Simulation summary

single In adatom on 4H-SiC(0001) with one H bonded to each top Si atom, unreacted with the surface
functional: PBEsol
remark: the same calculation in r2SCAN+rVV10 missed its lab check
energy gain on adsorption of an isolated atom, E(slab) + E(free atom) − E(adatom/slab): 0.49 eV

In_1 on clean TiC(100), unreacted with the surface
functional: r2SCAN+rVV10
remark: this method missed its lab check
energy gain on adsorption of an isolated atom, E(slab) + E(free atom) − E(adatom/slab): 2.30 eV

single Nb adatom on a bare wurtzite ZnO (10-10) slab, unreacted with the surface
functional: rev-vdW-DF2
remark: the same calculation in r2SCAN+rVV10 missed its lab check; rests on an intact structure that is metastable against reacting with the surface; the program warned about an electronic state
energy gain on adsorption of an isolated atom, E(slab) + E(free atom) − E(adatom/slab): 4.01 eV

a single Sn adatom on bare TaC(100), unreacted with the surface
functional: r2SCAN+rVV10
remark: this method missed its lab check
energy gain on adsorption of an isolated atom, E(slab) + E(free atom) − E(adatom/slab): 3.69 eV

single Nb adatom on the Al(111) surface, unreacted with the surface
functional: r2SCAN+rVV10
remark: this method missed its lab check
energy gain on adsorption of an isolated atom, E(slab) + E(free atom) − E(adatom/slab): 3.65 eV

adsorbed Ti monomer on the half-monolayer (2×1) phase of O on Mo(110) (O in threefold hollow sites), including any reaction with the surface
functional: PBEsol
remark: the same calculation in r2SCAN+rVV10 missed its lab check; it reacts with the surface, and a lower structure may well be missing
energy gain on adsorption of an isolated atom, E(slab) + E(free atom) − E(adatom/slab): 5.90 eV

single Mn atom adsorbed on monolayer 1T-SnS2, including any reaction with the surface
functional: PBEsol
remark: the same calculation in r2SCAN+rVV10 missed its lab check; it reacts with the surface, and a lower structure may well be missing
energy gain on adsorption of an isolated atom, E(slab) + E(free atom) − E(adatom/slab): 3.92 eV

adsorbed Ir monomer on the half-monolayer (2×1) phase of O on W(110) (O in threefold hollow sites), including any reaction with the surface
functional: RPBE
remark: the same calculation in r2SCAN+rVV10 missed its lab check; it reacts with the surface, and a lower structure may well be missing
energy gain on adsorption of an isolated atom, E(slab) + E(free atom) − E(adatom/slab): 6.03 eV